| compound | symmetry | system | functional | remark | E_surf [J/m^2] |
|---|---|---|---|---|---|
| CdZnTe2 | R3m | (11-20) surface, 9.0 Å film | PBEsol+D3(BJ) | doubtful: it includes the strain energy of another functional's geometry | 0.47 |